Calculated properties

According to r2SCAN+rVV10, LiCaNi2P2 (space group P-3m1) has an elastic shear modulus of 62 GPa and an E of 155 GPa.